Computed values

ωB97X-D3(BJ) gives Hf(CH3O)4 + GeH4 → HfH(CH3O)3 + GeH3OCH3 (gas-phase ligand exchange) a length of the first reactant's hafnium–oxygen bond undergoing reaction of 1.93 Å, a MBO of the reacting Hf–O bond in reactant 1 of 0.98, a Hirshfeld atomic charge on hafnium in reactant 1 of 0.88 e, a second reactant's reacting Ge–H bond length of 1.53 Å, a Mayer bond order of the reacting Ge-H bond in the second reactant of 0.96 and a Hirshfeld atomic charge q(Ge) in the second reactant of 0.24 e.
harmonic transition-state theory on r²SCAN+rVV10//rev-vdW-DF2 gives the reaction Rh(Me-amd)(CO)2* → Rh(Me-amd)(CO)* + CO* on Rh(111) precovered with 10.2 Si per nm² (1.57 nm² cell, Me-amd: N,N'-dimethylacetamidinate) (remark: the same calculation in rev-vdW-DF2 missed its lab check on clean surfaces' barriers; the barrier may be too high, as the path starts above the reactants' lowest state; the slab's lower magnetic state isn't used; may be too fast, as any rise to the separated fragments isn't counted) a log10 γ at 300 °C, γ = reaction probability per gas-surface collision of 0.0.
r2SCAN meta-GGA predicts that an O atom (bonded to 1 In and 2 Ga; 3.22 Å from the defect) at an O vacancy (charge +2; the missing O was bonded to 2 In and 2 Ga; nearest metals Ga at 2.1 Å, In at 2.3 Å, Ga at 2.4 Å, In at 2.7 Å and Ga at 3.3 Å) in a-In–Ga–Zn–O with cation ratio In:Ga:Zn = 2:3:1 (remark: not checked against measurements; a learned potential made the glass; without the cell's charged background, about 0.2 eV higher per unit of positive charge; with the core hole its sign may differ) has a ΔEB(O 1s, initial state) with respect to the pristine-film O average of 0.29 eV and a change in the atom's initial-state O 1s binding energy on introducing the defect of 0.35 eV.
DFT (PBEsol) predicts that the 0° (screw) 1/2⟨111⟩ dislocation in niobium (Nb) (Im-3m, No. 229) (b = 1/2⟨111⟩, line direction ⟨111⟩, dislocation dipole array with core separation 24 Å) (remark: not checked against measurements) has a dislocation core energy with the core cutoff radius set to b of 0.189 eV/Å and a dislocation excess volume per unit length of 1.6 Å³/Å.
r²SCAN+rVV10 predicts that the reaction Si-C + H2S → Si-SH + H-C of one molecule with one Si-C bond in a-SiC:H with 42 at.% H (modeled as Si40C44H60) (at one 1.86 Å bond picked as typical, with the attacked Si bonded to 1 H and 3 C, and the leaving C to 4 Si at angles of 95°, 104° and 109° to the bond, at the transition state) (remark: the glass is a bond-switching model) has an imaginary frequency ωi of the unstable mode in an otherwise rigid glass of 1026 1/cm, a Si(attacked)–C(leaving) distance of 2.28 Å, a Si···S separation of the attacked centre and the guest molecule's S of 2.36 Å, a S(molecule)–H(transferred) distance of 1.56 Å and an interatomic distance between the departing C and the migrating H of 1.62 Å.
PBE0-D3(BJ) on r²SCAN+rVV10 geometries gives the reaction Si-O + HBr → Si-Br + H-O of one molecule with one Si-O bond in non-crystalline SiO2 of normal mass density from a bond-switching simulation (single typical site: bond length 1.6 Å, Si under attack with 4 O neighbors, departing O with 2 Si neighbors and a bond angle of 155°) (remark: the same calculation in r2SCAN+rVV10 missed its lab check on reaction energies; the glass is a bond-switching model; the attacked bond doesn't fully break) an energy of the product minus that of the free molecule plus the empty glass of 1.39 eV.
HSE06 ΔSCF predicts that a Hf atom (bonded to 6 O at 1.94 to 2.23 Å; 4.2 Å from the defect's centre; 1.1 Å into the amorphous HfO2 from the interface) at interstitial O (charge -2; 1.4 Å into the amorphous SiO2 from the interface) in a stack of amorphous HfO2 on amorphous SiO2 (remark: atoms' shifts narrowly missed their lab check; one small model of the interface; includes a wider rearrangement of the stack; a lower structure may be missing; the frozen core made Hf's shifts 21% too large in test molecules) has a Hf 4f chemical shift from the average binding energy in the bulk-like region of the amorphous HfO2 in the absence of the defect of -0.61 eV.
rev-vdW-DF2 on r²SCAN+rVV10 geometries predicts that the reaction La-O + H2 → La-H + H-O of one molecule with one La-O bond in amorphous LaAlO3 (at one 2.64 Å bond picked as typical, with the attacked La bonded to 7 O, and the leaving O to 2 Al and 1 La at angles of 92° and 113° to the bond) (remark: barely checked against measurements; a learned potential made the glass; other bonds change too; probably about 0.2 eV too low, to judge by coupled cluster on molecules; the search is unsure in glasses with a metal; the attacked bond doesn't fully break) has a TS energy (relative to the isolated molecule and bare glass) of 1.87 eV and a ΔE‡ relative to the molecule's lowest minimum beside the bond of 1.69 eV.
r2SCAN meta-GGA predicts that an O atom (bonded to 2 Ga and 1 Zn at 1.81 to 2.45 Å) in amorphous Ga-Zn-O with Ga:Zn = 2:1 (quenched, defect-free, sample ID 6) (remark: such values missed their lab check; a learned potential made the glass) has an oxygen-17 quadrupolar coupling C_Q of 4.37 MHz and an EFG asymmetry parameter η of 0.74.
HSE06 hybrid DFT predicts that cobalt at an interstitial site (Co_i) in cubic scandium oxide (at the energy minimum of the migration path) (remark: the supercell may bias an open shell's anisotropy; not checked against measurements) has a minimum principal component of the elastic dipole tensor, charge state +1, Fermi level at the valence band maximum (positive for expansion) of 6.7 eV, an elastic dipole P_mid (intermediate eigenvalue, positive for outward expansion of the crystal), charge +1, EF = VBM of 6.7 eV and a largest eigenvalue of the defect force-dipole tensor at charge +1, with the Fermi level at the valence band edge (positive when the defect expands the lattice) of 7.6 eV.
r2SCAN meta-GGA gives Si-site Be at the Si-core 90° partial (Shockley type, basal plane) in silicon carbide (SiC) (P63mc, No. 186) (4H polytype, Burgers vector 1/3⟨1-100⟩, line along ⟨11-20⟩, glide plane (0001), core structure: glide set, with the double-period reconstruction, one defect per 12.3 Å of line) a nearest-neighbour distance of Be in the bulk, charge state -2 of 1.90 Å and a Löwdin atomic charge on Be in the bulk (q = -2) of 1.51 e.
HSE06 hybrid DFT gives calcium at the hafnium position next to nitrogen at the oxygen position (CaHf–NO) in monoclinic hafnium oxide (charge 0, spin 1/2, on the O site with 3 Hf at a mean 2.08 Å, about C1 symmetry, nucleus: Ca with 6 O at 2.18 to 2.38 Å and 1 N at 2.43 Å, part of the defect, 2.43 Å from the atom with the most spin) (remark: the isotropic part lacks core polarization) a smallest principal ⁴³Ca hyperfine interaction constant by absolute value of 1.03 MHz, a ⁴³Ca hyperfine tensor eigenvalue of intermediate absolute value of 1.19 MHz and a Ca-43 hyperfine principal value with the largest modulus of -3.98 MHz.